{"formula": "ordered MoTe1.75S0.25", "sg": "Cm, #8", "case": "(001) biaxial strain, ε = +3%", "xc": "rev-vdW-DF2", "mean in-plane stress σ_∥ (positive = tensile) [GPa]": 2.218}
{"formula": "beta-Ge3N4", "sg": "P6_3/m, #176", "case": "(0001) biaxial strain, ε = -1%", "xc": "PBE", "mean in-plane stress σ_∥ (positive = tensile) [GPa]": -4.029}
{"formula": "CdIn2SnSb4", "sg": "Cm, #8", "case": "+1.5% (001) biaxial strain, out-of-plane dimension fixed", "xc": "PBEsol", "mean in-plane stress σ_∥ (positive = tensile) [GPa]": 1.367}
{"formula": "NaPb3", "sg": "P4/mmm", "case": "-0.75% biaxial strain in the (110) plane", "xc": "PBEsol", "mean in-plane stress σ_∥ (positive = tensile) [GPa]": -0.257}
{"formula": "MoSeTe", "sg": "P-6m2", "case": "-2.25% biaxial strain in the (0001) plane, other dimensions held", "xc": "PBE+D3(BJ)", "mean in-plane stress σ_∥ (positive = tensile) [GPa]": -4.903}
{"formula": "CuZn2ScSe4", "sg": "I-42m, #121", "case": "-3% (001) biaxial strain, out-of-plane dimension fixed", "xc": "PBE", "remark": "doubtful", "mean in-plane stress σ_∥ (positive = tensile) [GPa]": -4.166}
{"formula": "Pb2ZrTiO6", "sg": "I4mm", "case": "-1.6% biaxial strain in the (001) plane", "xc": "r2SCAN", "remark": "doubtful", "mean in-plane stress σ_∥ (positive = tensile) [GPa]": -2.842}
{"formula": "Cu3PdN", "sg": "Pm-3m", "case": "+3% biaxial strain in the (110) plane, other dimensions held", "xc": "WC", "remark": "doubtful", "mean in-plane stress σ_∥ (positive = tensile) [GPa]": 10.82}
{"formula": "W2RhCo5", "sg": "Amm2, #38", "case": "+3% (100) biaxial strain, out-of-plane dimension fixed", "xc": "PET-OMat-S (machine-learned potential)", "mean in-plane stress σ_∥ (positive = tensile) [GPa]": 15.75}
{"formula": "CuGaS2", "sg": "P3m1, #156", "case": "(0001) biaxial strain, ε = -4.5%", "xc": "PBE", "mean in-plane stress σ_∥ (positive = tensile) [GPa]": -6.730}
{"formula": "RhNiCu", "sg": "I4mm, #107", "case": "(001) biaxial strain, ε = -1%", "xc": "PBE", "remark": "doubtful", "mean in-plane stress σ_∥ (positive = tensile) [GPa]": -1.298}
{"formula": "ordered Ge0.8Si0.2", "sg": "Imma, #74", "case": "(010) biaxial strain, ε = -2.25%", "xc": "PBE", "mean in-plane stress σ_∥ (positive = tensile) [GPa]": -3.754}
{"formula": "Mg14AlSb", "sg": "P-6m2, #187", "case": "-3.6% (10-10) biaxial strain, out-of-plane dimension fixed", "xc": "BLYP", "mean in-plane stress σ_∥ (positive = tensile) [GPa]": -3.660}
{"formula": "Co3Pt2Ni3", "sg": "P-4m2, #115", "case": "(001) biaxial strain, ε = +1.6%", "xc": "LDA", "remark": "doubtful", "mean in-plane stress σ_∥ (positive = tensile) [GPa]": 4.330}
{"formula": "LaRh3Ga2", "sg": "P6/mmm, #191", "case": "(0001) biaxial strain, ε = +1%", "xc": "PBEsol", "mean in-plane stress σ_∥ (positive = tensile) [GPa]": 1.969}
{"formula": "SnWO5", "sg": "Pm, #6", "case": "(001) biaxial strain, ε = -1.6%", "xc": "PBEsol", "mean in-plane stress σ_∥ (positive = tensile) [GPa]": -4.711}
{"formula": "Co2PtPd", "sg": "P4mm", "case": "-3.6% biaxial strain in the (110) plane, other dimensions held", "xc": "EAM (force field)", "mean in-plane stress σ_∥ (positive = tensile) [GPa]": -18.57}
{"formula": "ordered In1.5Ga0.5O3", "sg": "R3, #146", "case": "(0001) biaxial strain, ε = -3%", "xc": "PBE", "mean in-plane stress σ_∥ (positive = tensile) [GPa]": -10.34}
{"formula": "SrPbHf2O6", "sg": "Pmm2, #25", "case": "+3% (001) biaxial strain, out-of-plane dimension fixed", "xc": "PBE", "mean in-plane stress σ_∥ (positive = tensile) [GPa]": 9.101}
{"formula": "Pb2CGe", "sg": "Cm", "case": "-3% biaxial strain in the (100) plane, other dimensions held", "xc": "PBEsol", "mean in-plane stress σ_∥ (positive = tensile) [GPa]": -3.946}
{"formula": "ordered MoSe0.5Te1.5", "sg": "P-6m2, #187", "case": "-3% (0001) biaxial strain, out-of-plane dimension fixed", "xc": "rev-vdW-DF2", "mean in-plane stress σ_∥ (positive = tensile) [GPa]": -5.861}
{"formula": "ordered W0.5Mo0.5Te1.25S0.25Se0.5", "sg": "Cm, #8", "case": "(100) biaxial strain, ε = -2.4%", "xc": "r2SCAN+rVV10", "mean in-plane stress σ_∥ (positive = tensile) [GPa]": -4.801}
{"formula": "high-temperature clinoenstatite (MgSiO3)", "sg": "C2/c", "case": "+3% biaxial strain in the (001) plane, other dimensions held", "xc": "r2SCAN", "mean in-plane stress σ_∥ (positive = tensile) [GPa]": 6.411}
{"formula": "ScIn2GaO6", "sg": "R3", "case": "+3% biaxial strain in the (10-10) plane, other dimensions held", "xc": "PBEsol", "mean in-plane stress σ_∥ (positive = tensile) [GPa]": 10.14}
{"formula": "RuNi", "sg": "R-3m, #166", "case": "(0001) biaxial strain, ε = -1.6%", "xc": "LDA", "remark": "doubtful", "mean in-plane stress σ_∥ (positive = tensile) [GPa]": -11.70}
{"formula": "ordered Nb0.75Ta0.25O2", "sg": "C222, #21", "case": "+2% (100) biaxial strain, out-of-plane dimension fixed", "xc": "r2SCAN", "mean in-plane stress σ_∥ (positive = tensile) [GPa]": 6.424}
{"formula": "ScCu2GaO4", "sg": "P-3m1, #164", "case": "+3% (0001) biaxial strain, out-of-plane dimension fixed", "xc": "PBE", "mean in-plane stress σ_∥ (positive = tensile) [GPa]": 7.181}
{"formula": "CuSe", "sg": "Cmcm, #63", "case": "(001) biaxial strain, ε = +1.6%", "xc": "PBEsol", "remark": "doubtful", "mean in-plane stress σ_∥ (positive = tensile) [GPa]": 3.018}
{"formula": "Ca3WO6", "sg": "R-3, #148", "case": "+2% (0001) biaxial strain, out-of-plane dimension fixed", "xc": "r2SCAN", "mean in-plane stress σ_∥ (positive = tensile) [GPa]": 5.157}
{"formula": "ordered BaZr0.5Ti0.5O3", "sg": "P4mm, #99", "case": "-3.6% (001) biaxial strain, out-of-plane dimension fixed", "xc": "PBE", "mean in-plane stress σ_∥ (positive = tensile) [GPa]": -15.93}
{"formula": "Ge3Si3N8", "sg": "R3", "case": "-2.4% biaxial strain in the (0001) plane", "xc": "PBE", "mean in-plane stress σ_∥ (positive = tensile) [GPa]": -12.78}
{"formula": "ordered In0.5Ga1.5O3", "sg": "R3, #146", "case": "(0001) biaxial strain, ε = +2%", "xc": "GFN1-xTB (tight binding)", "mean in-plane stress σ_∥ (positive = tensile) [GPa]": 4.945}